Relaxed structures from a DFT study of C on O's site next to C on O's site in HfZrO4 (Pc); polar orthorhombic phase, Hf and Zr in alternate (001) planes, at a 4-fold site of O

They can include metastable forms, forms that only their symmetry keeps from distorting, and reference structures, such as a clean host or a free molecule. Many lattices were held, and may come from another functional. Learned potentials proposed many of the starting structures, and made any amorphous part.

A supercell with the defect (2 C, 16 Hf, 62 O and 16 Zr atoms, charge +4), relaxed in r2SCAN:
96
Lattice="10.5309 0 -0.0159 -0.0154 5.0511 10.1562 5.2654 -10.1022 -0.008" pbc="T T T"
Hf 13.246 -6.229 0.016
Hf 10.706 -3.877 0.037
Hf 5.471 -9.027 0.087
Hf 10.705 -8.93 0.053
Hf 2.834 -1.164 0.058
Hf 8.059 -1.086 0.076
O 6.632 -5.267 1.082
O 4.006 -4.856 1.234
O 11.905 -5.226 1.256
O 9.268 -4.857 1.25
O 1.447 -0.197 1.302
O 4.078 0.153 1.327
O 9.335 0.183 1.293
O 6.706 -0.177 1.361
O 8.589 -7.264 1.693
O 5.994 -7.962 1.816
O 11.211 -7.936 1.836
O 5.916 -2.909 1.801
O 11.23 -2.869 1.798
O 3.354 -2.172 1.817
O 8.63 -2.168 1.789
O 13.797 -7.182 1.873
Zr 7.722 -3.871 2.449
Zr 5.094 -6.255 2.482
Zr 10.357 -6.184 2.474
Zr 13.019 -3.874 2.501
Zr 5.136 -1.232 2.613
Zr 10.405 -1.182 2.565
Zr 2.487 1.189 2.607
Zr 7.782 1.216 2.601
O 6.517 -5.259 3.723
O 11.763 -5.24 3.785
O 3.894 -4.849 3.769
O 9.12 -4.827 3.795
O 9.155 0.183 3.842
O 1.234 -0.208 3.873
O 6.519 -0.195 4.022
O 3.847 0.195 3.974
O 9.73 -7.192 4.2
O 7.157 -7.888 4.341
O 12.401 -7.849 4.339
O 15.069 -7.251 4.313
O 12.413 -2.891 4.332
O 7.172 -2.84 4.256
O 9.82 -2.212 4.348
O 4.497 -2.216 4.354
Hf 5.399 1.326 4.856
Hf 8.046 -6.201 5.016
Hf 13.375 -6.169 4.995
Hf 5.461 -3.886 4.971
Hf 10.696 -3.943 5.04
Hf 8.198 -1.263 5.035
Hf 2.755 -1.292 5.094
Hf 10.727 1.2 5.105
O 11.881 -5.325 6.336
O 6.685 -5.247 6.304
O 9.278 -4.871 6.342
O 14.562 -4.753 6.284
O 12.127 -0.094 6.37
O 9.324 0.194 6.386
O 4.879 0.151 6.546
O 6.041 -2.875 6.717
O 3.501 2.724 6.726
O 11.25 -2.877 6.805
O 8.593 -2.159 6.843
O 8.649 3.021 6.777
O 3.333 -2.138 6.936
O 6.154 1.948 6.866
O 0.697 2.219 6.929
C 5.847 0.696 7.339
Zr 15.649 -6.122 7.538
Zr 10.304 -6.17 7.639
Zr 7.741 -3.864 7.573
Zr 12.946 -3.9 7.6
Zr 10.408 -1.212 7.622
Zr 2.44 1.274 7.76
Zr 5.105 -1.644 7.959
Zr 8.204 1.524 7.995
C 6.483 0.055 8.333
O 6.518 -5.227 8.907
O 11.733 -5.243 8.924
O 9.117 -4.896 8.894
O 14.408 -4.864 8.888
O 11.715 -0.169 8.918
O 3.78 0.069 8.886
O 9.222 0.092 8.979
O 6.908 -2.687 9.212
O 9.62 2.709 9.229
O 9.718 -2.308 9.349
O 4.432 2.771 9.306
O 12.365 -2.854 9.395
O 1.827 2.241 9.486
O 7.104 2.29 9.578
O 4.416 -2.296 9.704
Hf 8.068 -1.23 10.118
Hf 5.366 1.159 10.133

A supercell with the defect (2 C, 16 Hf, 62 O and 16 Zr atoms, charge +4), relaxed in HSE06:
96
Lattice="10.5309 0 -0.0159 -0.0154 5.0511 10.1562 5.2654 -10.1022 -0.008" pbc="T T T"
Hf 13.25 -6.227 0.016
Hf 10.704 -3.878 0.045
Hf 5.466 -9.016 0.091
Hf 10.703 -8.917 0.064
Hf 2.828 -1.169 0.067
Hf 8.053 -1.09 0.086
O 6.648 -5.248 1.093
O 4.02 -4.866 1.24
O 11.916 -5.219 1.261
O 9.281 -4.869 1.267
O 1.454 -0.184 1.305
O 4.087 0.143 1.329
O 9.348 0.173 1.297
O 6.719 -0.16 1.363
O 8.607 -7.28 1.69
O 6.009 -7.941 1.797
O 11.226 -7.921 1.827
O 5.937 -2.891 1.79
O 11.245 -2.858 1.788
O 3.365 -2.187 1.806
O 8.643 -2.183 1.776
O 13.817 -7.199 1.853
Zr 5.091 -6.256 2.495
Zr 10.362 -6.186 2.488
Zr 7.725 -3.873 2.462
Zr 13.019 -3.874 2.508
Zr 5.134 -1.235 2.611
Zr 10.408 -1.187 2.567
Zr 2.483 1.189 2.61
Zr 7.79 1.218 2.604
O 6.506 -5.247 3.73
O 11.756 -5.232 3.791
O 3.882 -4.861 3.775
O 9.112 -4.841 3.805
O 9.15 0.17 3.839
O 1.227 -0.2 3.869
O 6.516 -0.189 4.008
O 3.844 0.189 3.969
O 9.725 -7.203 4.197
O 7.167 -2.836 4.25
O 7.151 -7.88 4.326
O 12.394 -7.844 4.324
O 15.059 -7.264 4.299
O 12.405 -2.883 4.318
O 4.492 -2.224 4.338
O 9.815 -2.225 4.33
Hf 5.401 1.32 4.847
Hf 8.045 -6.208 5.03
Hf 13.375 -6.178 5.009
Hf 5.457 -3.883 4.983
Hf 8.208 -1.277 5.029
Hf 10.697 -3.942 5.051
Hf 2.752 -1.297 5.094
Hf 10.733 1.202 5.113
O 11.887 -5.315 6.349
O 6.689 -5.24 6.313
O 14.569 -4.77 6.293
O 9.282 -4.874 6.352
O 12.15 -0.078 6.366
O 9.346 0.175 6.391
O 4.899 0.152 6.543
O 6.042 -2.869 6.718
O 3.501 2.728 6.735
O 11.262 -2.86 6.793
O 8.602 -2.174 6.829
O 8.66 2.998 6.771
O 3.343 -2.152 6.921
O 6.157 1.942 6.86
O 0.709 2.233 6.914
C 5.845 0.707 7.336
Zr 15.643 -6.128 7.549
Zr 7.732 -3.86 7.578
Zr 12.943 -3.896 7.612
Zr 10.4 -1.222 7.637
Zr 10.293 -6.16 7.656
Zr 2.432 1.283 7.765
Zr 5.106 -1.634 7.952
Zr 8.201 1.52 8.005
C 6.467 0.071 8.342
O 6.496 -5.21 8.908
O 11.712 -5.22 8.928
O 9.095 -4.907 8.894
O 14.385 -4.884 8.889
O 11.703 -0.155 8.915
O 3.769 0.068 8.882
O 9.206 0.084 8.988
O 6.905 -2.674 9.205
O 9.616 2.692 9.217
O 9.706 -2.317 9.337
O 4.426 2.769 9.305
O 12.349 -2.834 9.377
O 1.814 2.252 9.475
O 7.096 2.312 9.553
O 4.401 -2.312 9.667
Hf 8.067 -1.238 10.138
Hf 5.371 1.17 10.141

A supercell with the defect (2 C, 16 Hf, 62 O and 16 Zr atoms, charge +4), relaxed in PBEsol:
96
Lattice="10.5309 0 -0.0159 -0.0154 5.0511 10.1562 5.2654 -10.1022 -0.008" pbc="T T T"
Hf 10.702 -8.923 0.049
Hf 13.244 -6.226 0.013
Hf 10.705 -3.875 0.036
Hf 5.472 -9.028 0.087
Hf 2.835 -1.162 0.06
Hf 8.056 -1.077 0.078
O 6.629 -5.264 1.101
O 4.002 -4.856 1.238
O 11.9 -5.223 1.26
O 9.259 -4.853 1.251
O 1.446 -0.194 1.311
O 4.076 0.155 1.333
O 9.331 0.188 1.301
O 6.702 -0.17 1.365
O 8.588 -7.265 1.68
O 5.998 -7.957 1.812
O 11.215 -7.927 1.826
O 5.918 -2.904 1.802
O 11.233 -2.863 1.796
O 3.355 -2.176 1.815
O 8.633 -2.167 1.788
O 13.796 -7.181 1.873
Zr 7.715 -3.869 2.447
Zr 5.088 -6.253 2.479
Zr 10.345 -6.183 2.465
Zr 13.012 -3.876 2.498
Zr 5.13 -1.228 2.612
Zr 10.402 -1.177 2.562
Zr 2.487 1.195 2.606
Zr 7.773 1.216 2.601
O 6.514 -5.261 3.728
O 11.758 -5.245 3.784
O 3.892 -4.847 3.768
O 9.117 -4.829 3.795
O 9.153 0.185 3.844
O 1.23 -0.209 3.879
O 6.514 -0.193 4.011
O 3.841 0.192 3.978
O 9.723 -7.199 4.185
O 7.156 -7.892 4.338
O 12.397 -7.852 4.338
O 15.067 -7.25 4.305
O 12.412 -2.899 4.326
O 7.172 -2.843 4.255
O 9.821 -2.215 4.338
O 4.497 -2.213 4.353
Hf 5.397 1.323 4.861
Hf 8.047 -6.203 5.014
Hf 13.376 -6.169 4.991
Hf 5.462 -3.888 4.968
Hf 10.696 -3.948 5.038
Hf 8.204 -1.265 5.03
Hf 2.751 -1.296 5.093
Hf 10.727 1.199 5.105
O 11.879 -5.326 6.343
O 6.685 -5.249 6.31
O 9.275 -4.875 6.348
O 14.559 -4.756 6.288
O 12.126 -0.093 6.379
O 9.33 0.187 6.391
O 4.914 0.128 6.554
O 6.04 -2.883 6.719
O 3.519 2.71 6.719
O 11.255 -2.872 6.796
O 8.596 -2.164 6.839
O 8.658 3.013 6.768
O 3.34 -2.141 6.937
O 6.172 1.939 6.878
O 0.704 2.225 6.927
C 5.865 0.686 7.354
Zr 15.644 -6.116 7.535
Zr 10.298 -6.167 7.642
Zr 7.735 -3.866 7.57
Zr 12.942 -3.898 7.597
Zr 10.406 -1.209 7.618
Zr 2.432 1.278 7.761
Zr 5.111 -1.651 7.967
Zr 8.206 1.536 8.007
C 6.494 0.05 8.37
O 6.519 -5.229 8.911
O 11.731 -5.24 8.925
O 9.116 -4.895 8.895
O 14.408 -4.862 8.889
O 11.714 -0.167 8.92
O 3.782 0.072 8.882
O 9.227 0.097 8.977
O 6.896 -2.684 9.199
O 9.616 2.712 9.22
O 9.71 -2.302 9.339
O 4.431 2.774 9.305
O 12.362 -2.853 9.384
O 1.824 2.243 9.482
O 7.102 2.296 9.582
O 4.411 -2.296 9.708
Hf 8.056 -1.217 10.104
Hf 5.365 1.157 10.133

A supercell with the defect (2 C, 16 Hf, 62 O and 16 Zr atoms, charge +4), relaxed in RPBE:
96
Lattice="10.5309 0 -0.0159 -0.0154 5.0511 10.1562 5.2654 -10.1022 -0.008" pbc="T T T"
Hf 10.705 -8.931 0.045
Hf 13.241 -6.228 0.007
Hf 10.706 -3.872 0.028
Hf 5.474 -9.035 0.085
Hf 2.839 -1.161 0.051
Hf 8.059 -1.083 0.068
O 6.61 -5.286 1.079
O 3.984 -4.843 1.224
O 9.244 -4.843 1.234
O 11.885 -5.236 1.25
O 1.433 -0.211 1.304
O 4.063 0.165 1.326
O 9.317 0.195 1.296
O 6.687 -0.192 1.36
O 8.567 -7.254 1.695
O 5.979 -7.981 1.844
O 5.896 -2.922 1.818
O 11.213 -2.875 1.814
O 3.338 -2.161 1.836
O 8.618 -2.155 1.812
O 11.193 -7.95 1.859
O 13.775 -7.168 1.899
Zr 7.71 -3.869 2.432
Zr 5.087 -6.254 2.463
Zr 10.336 -6.182 2.454
Zr 13.009 -3.877 2.489
Zr 5.129 -1.227 2.608
Zr 10.396 -1.177 2.568
Zr 2.485 1.186 2.6
Zr 7.77 1.208 2.592
O 6.523 -5.276 3.707
O 11.764 -5.255 3.77
O 3.9 -4.832 3.751
O 9.123 -4.81 3.777
O 9.155 0.2 3.841
O 1.238 -0.222 3.873
O 6.518 -0.209 4.015
O 3.846 0.204 3.971
O 9.747 -7.169 4.208
O 15.09 -7.225 4.325
O 7.189 -2.858 4.266
O 12.429 -2.913 4.346
O 7.174 -7.909 4.356
O 12.425 -7.874 4.357
O 4.512 -2.197 4.37
O 9.833 -2.188 4.374
Hf 5.403 1.328 4.855
Hf 8.043 -6.199 5
Hf 13.374 -6.164 4.977
Hf 5.463 -3.889 4.954
Hf 10.693 -3.947 5.028
Hf 8.185 -1.253 5.043
Hf 2.758 -1.293 5.094
Hf 10.721 1.202 5.098
O 6.673 -5.259 6.298
O 11.866 -5.339 6.328
O 9.263 -4.866 6.336
O 14.547 -4.734 6.278
O 12.108 -0.105 6.375
O 9.297 0.212 6.386
O 4.903 0.122 6.539
O 6.038 -2.878 6.715
O 3.513 2.71 6.724
O 11.239 -2.889 6.822
O 8.637 3.039 6.783
O 8.578 -2.142 6.87
O 6.166 1.943 6.881
O 0.686 2.213 6.948
O 3.324 -2.127 6.964
C 5.868 0.674 7.342
Zr 15.642 -6.112 7.528
Zr 10.3 -6.169 7.627
Zr 7.735 -3.87 7.559
Zr 12.943 -3.907 7.587
Zr 10.409 -1.203 7.603
Zr 2.435 1.272 7.747
Zr 5.11 -1.656 7.97
Zr 8.208 1.529 7.987
C 6.512 0.026 8.34
O 11.745 -5.267 8.912
O 6.531 -5.249 8.9
O 9.128 -4.877 8.885
O 14.425 -4.837 8.88
O 11.723 -0.185 8.909
O 3.792 0.08 8.867
O 9.238 0.104 8.962
O 6.914 -2.709 9.212
O 9.628 2.733 9.234
O 4.451 2.791 9.315
O 12.392 -2.886 9.414
O 9.738 -2.285 9.362
O 1.848 2.221 9.494
O 7.121 2.259 9.604
O 4.446 -2.262 9.748
Hf 8.057 -1.217 10.087
Hf 5.362 1.147 10.117
